First-principles data

crystal, space group, system, method, result
Ni2RuSc6, Immm, -, DFT (r2SCAN), gravimetric H2 uptake in the first step 0.83 %
NTiV, P4/nmm, (110) face, DFT (r2SCAN), vacuum work function 4.03 eV
Os3Tc, P6_3/mmc, -, DFT (r2SCAN), magnetic moment per atom 0.00 Bohr magnetons per atom
Bi3CuO6, P2/m, -, r2SCAN+U, E_f -1.14 eV per atom
Cl8Li5Sc, Cmmm, -, hybrid DFT (HSE06), computed minimum vertical gap between the valence and conduction bands 5.62 eV
SbScTe, Pnma, -, vdW-DF-cx, V/N 24.7 Å³/atom
CaIn3, Pm-3m, no spin, DFT (r2SCAN), E_f -0.42 eV per atom
tetraarsenic tetrasulfide (As4S4), C2/c, -, an optimally tuned hybrid (PBE-based), optimally tuned α_SR 26.4 %; Wannier spread Ω of the orbital used for tuning 1.98 Å²
MnNi6Zn, P4/mmm, -, DFT (r2SCAN), V/N 11.1 Å³/atom
MgCr2B2, I4/mmm, no spin, DFT (r2SCAN), E_f 0.06 eV per atom
B6Cr9Fe, I4/m, -, DFT (r2SCAN), magnetic moment per atom 0.00 Bohr magnetons per atom
rhombohedral chromium(III) sulfide, -, -, DFT (r2SCAN), incompressibility 73 GPa